PW91 predicts that a neutral vacancy on the O sublattice (next to 1 Ir and 2 Ti) in orthorhombic TiIrO4 (space group Cmmm) (24 atoms per supercell) has a density of states within about 0.4 eV of the Fermi energy of 0.409 states/eV per atom.
GGA-PBE gives tetragonal NaAgSc2Se4 (space group P4/mmm) a density of states within about 0.4 eV of the Fermi energy of 0.247 states/eV per atom.
GGA-PBEsol predicts that orthorhombic RbCeOSe (space group Pmm2) (+1.2% biaxial strain in the (001) plane, indexed on the ordered cell) (remark: doubtful) has a density of states within about 0.4 eV of the Fermi energy of 1.150 states/eV per atom and a near-EF spin polarization of 90.53 %.
SCAN predicts that a Hf-for-Zr substitution (11-fold site) in hexagonal Zr6CuBi2 (space group P-62m) (Hf doping level: 16.7%) has a density of states within about 0.4 eV of the Fermi energy of 0.714 states/eV per atom.
GGA-PBE gives a Ta-for-Mo substitution in α-MoSi2 (space group I4/mmm) (Ta doping level: 11.1%) a density of states within about 0.4 eV of the Fermi energy of 0.182 states/eV per atom.
GGA-PBEsol gives trigonal Ge6SiC (space group P3m1) a density of states within about 0.4 eV of the Fermi energy of 0.104 states/eV per atom.
PBE+D3(BJ) gives a Sb-for-Sn substitution in monoclinic SnPtTe4 (space group P2/m) (1 in every 4 substituted) a density of states within about 0.4 eV of the Fermi energy of 0.419 states/eV per atom.
revTPSS gives a Cd-for-In substitution (next to 2 Ag and 4 Ni) in orthorhombic Ni5AgIn6 (space group Pmmm) (Cd doping level: 16.7%) a density of states within about 0.4 eV of the Fermi energy of 0.541 states/eV per atom.